compound  space group  system  functional  remark  mean inverse phonon lifetime at 0.5 THz from defect-induced force-constant changes alone [ns⁻¹]  mean inverse phonon lifetime at 1 THz from defect-induced force-constant changes alone [ns⁻¹]  mean inverse phonon lifetime at 1.5 THz from defect-induced force-constant changes alone [ns⁻¹]  mean inverse phonon lifetime at 2 THz from defect-induced force-constant changes alone [ns⁻¹]  mean inverse phonon lifetime at 3 THz from defect-induced force-constant changes alone [ns⁻¹]  mean inverse phonon lifetime at 4 THz from defect-induced force-constant changes alone [ns⁻¹]
ZnInGaO4 (indium gallium zinc oxide)  R3m, #160  As on the O site (As_O), 1 × 10²⁰ cm⁻³ defects of charge -1 on oxygen sites surrounded by 1 Ga and 3 Zn, ordered structural model, phonon scattering by carriers ignored  PBEsol (partly with r²SCAN force constants) + T-matrix and Boltzmann transport  the same calculation in r2SCAN missed its lab check on dopants that give free carriers; the defect's scattering is probably a little low; the change in the bonds probably reaches beyond the atoms calculated; the real, disordered material conducts heat much less well  0.038  0.79  7.2  71  80  86
wurtzite InN  P63mc  Si on In's site, charge +1, no free-carrier scattering, 1e20 defects/cm³  HSE06 (partly with r²SCAN force constants) + T-matrix and Boltzmann transport  the same calculation in r2SCAN missed its lab check on dopants that give free carriers; the defect's scattering is probably a little low  0.0094  0.15  0.85  3.3  31  52